DFT results

Calculations on Li2CuVS3Se [No. 8] with r2SCAN+SOC (remark: doubtful) yield a harmonic mean of the directional hole effective masses of 1.604 m_e.
Calculations on LaSc2NS2 [No. 164] with HISS (remark: without LO-TO splitting) yield a highest Γ-point phonon frequency of 446 1/cm.
Calculations on FePt2Ni [No. 123] (+0.5% (001) biaxial strain) with HSE03 yield a calculated energy gap of 0.0 eV.
Calculations on LaY3TeSe3At4 [No. 8] with r2SCAN+D3(BJ) (remark: doubtful: the cells may differ in a second way, such as a distortion that only some of them made, so their differences needn't come from the stated change) yield a cell parameter a of 22.69 Å, a b of 4.574 Å, a lattice constant c of 8.679 Å and a conventional unit cell angle β of 95.26 °.
With r2SCAN+rVV10, we obtain for Os2N [No. 194] a density of states within about 0.2 eV of the Fermi energy of 0.634 states/eV per atom.
Calculations on ordered SbSe1.5S0.5 [No. 8] with rVV10 yield an electron band mass of 0.22 m_e.
Calculations on RuCuAl4 [No. 166] with MACE-MPA-0 (machine-learned potential) yield an elastic tensor component C44 of 34.00 GPa, a Voigt-Reuss-Hill Poisson ratio ν_VRH of 0.328, a polycrystalline longitudinal elastic wave velocity v_l of 5.826 km s⁻¹, a polycrystalline shear wave velocity of 2.950 km s⁻¹ and a Debye temperature Θ_D from the average sound velocity of 385.2 K.
Calculations on wurtsalt ZnZrN2 (at 5 GPa) with CAM-B3LYP yield a calculated energy gap of 6.1 eV.
Calculations on NiAg2In4 [R-3m] with MS1 yield a density of states within about 0.2 eV of the Fermi energy of 0.419 states/eV per atom.
Calculations on Cu2Ag2Zn [I4/mmm] with PET-OMat-S (machine-learned potential) yield an average volume per atom of 15 Å³ per atom.
Calculations on ordered Ba0.5Sr0.5Zn2 [No. 71] with r2SCAN+rVV10 yield an E_form of -0.2 eV atom⁻¹.
With DFT-LDA, we obtain for TiRuAl2 [No. 119] a calculated energy gap of 0.5 eV.
Calculations on Ni2P (dinickel phosphide) [No. 140] (at 8 GPa) with r²SCAN (remark: without LO-TO splitting) yield a highest Γ-point phonon frequency of 424 1/cm.
Calculations on Pb3SnSeS3 [No. 8] with GGA-PBEsol yield an average volume per atom of 26 Å³ per atom.
Calculations on AlPSe4 [I-4] with r²SCAN yield an E_form of -0.5 eV atom⁻¹.
With r²SCAN, we obtain for MnCo2Sn3 [No. 65] (remark: without LO-TO splitting) a highest Γ-point phonon frequency of 253 1/cm.